HSE06 predicts that Al3In2LiS4Se4 (P-4, no. 81) has a mixing energy relative to LiIn5S4Se4 and LiAl5S4Se4 in the P-42m structure of 1.939 meV per atom.